Relaxed structures from a DFT study of the reaction Ni(dmap)2* → Ni(CH3N(CH3)CHCH(CH3)O)(dmap)* + H* on Ni/Si-terminated NiSi(111) precovered with 5.2 Cl per nm²

They can include metastable forms and reference structures, such as a clean host or a free molecule. Learned potentials proposed many of the starting structures, and made any amorphous part.

A slab (Cl8Ni56Si64), relaxed in rev-vdW-DF2 with the first 68 atoms held:
128
Lattice="12.7812 0 0 -2.3901 12.0786 0 0 0 27.5" pbc="T T F"
Si 12.391 1.375 6
Si 5.402 4.395 6
Si 11.195 7.415 6
Si 4.207 10.434 6
Ni 7.761 0.351 6.214
Ni 0.773 3.371 6.214
Ni 6.566 6.391 6.214
Ni -0.422 9.41 6.214
Si 2.795 2.331 6.349
Si 8.588 5.351 6.349
Si 1.6 8.37 6.349
Si 7.393 11.39 6.349
Si 8.068 2.721 6.425
Si 1.08 5.741 6.425
Si 6.873 8.76 6.425
Si -0.115 11.78 6.425
Ni 10.09 1.681 6.56
Ni 3.102 4.701 6.56
Ni 8.895 7.721 6.56
Ni 1.907 10.74 6.56
Si 5.46 0.657 6.774
Si 11.253 3.677 6.774
Si 4.265 6.697 6.774
Si 10.058 9.716 6.774
Ni 4.741 2.824 7.511
Ni 10.534 5.844 7.511
Ni 3.546 8.863 7.511
Ni 9.339 11.883 7.511
Ni 1.213 1.257 7.78
Ni 7.007 4.277 7.78
Ni 0.018 7.296 7.78
Ni 5.811 10.316 7.78
Si 7.483 0.404 8.517
Si 0.494 3.424 8.517
Si 6.288 6.443 8.517
Si -0.701 9.463 8.517
Ni 8.646 2.4 8.731
Ni 1.658 5.42 8.731
Ni 7.451 8.439 8.731
Ni 0.463 11.459 8.731
Si 10.668 1.36 8.866
Si 3.16 1.75 8.942
Si 3.68 4.379 8.866
Si 8.953 4.77 8.942
Si 9.473 7.399 8.866
Si 1.965 7.789 8.942
Si 2.485 10.419 8.866
Si 7.758 10.809 8.942
Ni 5.182 0.71 9.077
Ni 10.975 3.73 9.077
Ni 3.987 6.749 9.077
Ni 9.78 9.769 9.077
Si 6.345 2.706 9.291
Si -0.643 5.725 9.291
Si 5.15 8.745 9.291
Si -1.838 11.765 9.291
Ni -0.167 1.853 10.028
Ni 5.627 4.873 10.028
Ni -1.362 7.892 10.028
Ni 4.432 10.912 10.028
Ni 9.087 0.286 10.296
Ni 2.099 3.305 10.296
Ni 7.892 6.325 10.296
Ni 0.903 9.345 10.296
Si 8.368 2.453 11.033
Si 1.38 5.472 11.033
Si 7.173 8.492 11.033
Si 0.185 11.512 11.033
Ni 9.54 4.458 11.187
Ni 8.335 10.5 11.204
Ni 3.747 1.463 11.269
Ni 2.543 7.482 11.267
Si 5.775 0.403 11.407
Si 11.018 0.8 11.443
Si 11.544 3.396 11.428
Si 4.047 3.829 11.398
Si 4.575 6.435 11.418
Si 10.342 9.424 11.41
Si 2.846 9.854 11.405
Ni -0.934 5.745 11.541
Si 9.834 6.819 11.475
Ni 6.094 2.762 11.589
Ni 4.895 8.79 11.578
Ni -2.13 11.8 11.562
Si 1.445 1.714 11.757
Si 7.255 4.756 11.768
Si 0.233 7.765 11.802
Si 6.038 10.798 11.769
Ni -0.499 9.96 12.538
Ni 0.631 3.912 12.729
Ni 7.612 0.926 12.773
Ni 2.965 5.344 12.844
Ni 6.421 6.961 12.785
Ni 8.737 8.385 12.844
Ni 1.78 11.391 12.831
Ni 9.942 2.354 12.853
Si 9.306 4.469 13.537
Ni 11.519 0.448 13.632
Si 3.398 1.332 13.639
Ni 4.479 3.421 13.57
Si 2.218 7.376 13.649
Ni 3.301 9.465 13.579
Si 8.049 10.471 13.556
Ni 10.395 6.548 13.683
Ni 1.059 1.562 13.924
Ni 6.877 4.639 13.917
Si -0.328 5.614 13.851
Ni 5.653 10.686 13.92
Si 6.34 2.33 14.009
Ni -0.115 7.808 14.021
Si 5.178 8.386 14.01
Si 10.673 8.916 14.021
Si -1.759 11.386 13.953
Si 11.835 2.711 14.118
Si 4.824 5.711 14.163
Si 1.147 9.647 14.215
Si 3.61 11.77 14.171
Si 9.336 0.575 14.283
Si 2.323 3.555 14.257
Si 8.167 6.605 14.279
Cl 7.065 3.283 15.861
Cl 5.854 9.316 15.884
Cl 11.507 3.387 16.091
Cl 4.606 6.043 16.236
Cl 2.105 3.753 16.309
Cl 8.201 6.855 16.344
Cl 3.248 11.969 16.25
Cl 9.258 0.732 16.352
